Simulation summary

r²SCAN+DMFT at 600 K with a fixed double counting predicts that Mn$_2$YSi$_2$ in I4/mmm, no. 139 (double counting: fixed, kelvin: 600) has a relative DMFT spectral weight of the magnetic ions at the poorer gap edge (taken as 0 for no gap or a gap set by a wide band) of 0.00 %.